DFT results

| Crystal | Space group | Case | Functional | Remark | Result |
|---|---|---|---|---|---|
| CaSb<sub>2</sub>S<sub>4</sub> | R-3m | - | LDA+SOC | doubtful: it includes the strain energy of another functional's geometry | energy of formation -0.86 eV/atom |
| Ti3PtN | Pm-3m | - | TPSS | - | volume 13.6 Å³/atom |
| RbK2NaBr4 | P2/m | - | LDA | - | hole mass (harmonic mean over directions) 1.034 m_e |
| Cu<sub>2</sub>CdGeS<sub>2</sub>Se<sub>2</sub> | Fmm2 | biaxial ε<sub>∥</sub> = -3.6%, (001) plane | PBEsol | doubtful: the gap is so narrow that the bands may be crossed or inverted | calculated band gap 0.10 eV |
| NiAsSe | Pmn2<sub>1</sub> | - | PBEsol | - | density of states within about 0.4 eV of the Fermi level 0.491 states/eV per atom; shear modulus (Hill average) 52.86 GPa; Young's modulus (Hill average) 138.3 GPa; highest zone-centre vibration of the computed cell 265.6 cm⁻¹; Poisson's ratio (Hill average) 0.308; longitudinal speed of sound in a polycrystal 5.192 km/s |
| YPd | Cmcm | uniaxial [010] strain of +2.4%, laterally clamped | HSE06 | - | density of states within about 0.2 eV of the Fermi level 0.568 states/eV per atom; mean Fermi velocity 5.464 10⁵ m/s; energy relative to the unstrained cell 5.049 meV/atom; uniaxial stress, positive in tension 2.870 GPa |
| Rb<sub>2</sub>K<sub>2</sub>SeS | Pmn2<sub>1</sub> | biaxial ε<sub>∥</sub> = +0.5%, (010) plane | r2SCAN | - | lattice constant a 5.116 Å; lattice constant b 8.357 Å; lattice constant c 9.682 Å; density 2.890 g/cm³; mean distance to the nearest neighbour 3.271 Å; shortest distance from K to its first shell of neighbours 3.167 Å |
| AgGaSe<sub>2</sub> | P-4m2 | +2.4% uniaxial strain parallel to [110] | LAK | - | energy relative to the unstrained cell 1.032 meV/atom; uniaxial stress, positive in tension 0.607 GPa |
| Ge<sub>7</sub>Si<sub>3</sub> | R3m | biaxial ε<sub>∥</sub> = +2.4%, (11-20) plane | Tersoff (force field) | without LO-TO splitting | top optical phonon 468 cm-1 |
| TiSn<sub>2</sub>Se<sub>6</sub> | C2/m | - | SCAN | - | density of states within about 0.2 eV of the Fermi level 0.118 states/eV per atom |
| AgAl<sub>7</sub> | P2/m | - | PBEsol | - | density of states within about 0.2 eV of the Fermi level 0.388 states/eV per atom |
| Rb<sub>2</sub>PbCd<sub>2</sub>Se<sub>4</sub> | C2/m | - | PBEsol | - | elastic Debye temperature 165.3 K |